Within DFT (r2SCAN), orthorhombic CaPb3Te4 (Cmmm) is found to have a crystal density of 7.06 g/cm3, an energy above the convex hull of competing phases of 13 meV per atom and a cohesive energy of 3.30 eV atom⁻¹. tetragonal Ag16Al7B8GaO32 (I-4) was studied in hybrid DFT (HSE06), where its volume equals 10.9 Å^3/atom. Ag4SbSe5 (I4/m) was studied in DFT (r2SCAN), where its modulus of elasticity in shear equals 24 GPa and its E-modulus equals 64 GPa. orthorhombic C3Nb2Ti (Immm) was studied in DFT (r2SCAN), where its modulus of elasticity in shear equals 215 GPa and its E-modulus equals 519 GPa. Within DFT (r2SCAN), orthorhombic BNi2Rh (Cmcm) is found to have a modulus of elasticity in shear of 82 GPa and an E-modulus of 221 GPa. Within DFT (r2SCAN), orthorhombic Si5Y3 (Fdd2) is found to have a volume of 20.2 Å^3/atom. monoclinic Cu3GaIn2Se6 (C2) was studied in HSEsol, where its calculated band gap equals 0.99 eV. Within DFT (r2SCAN), monoclinic Au2CdSn (Pm) (remark: with spin-orbit coupling) is found to have an energy above the convex hull of competing phases of 36 meV per atom.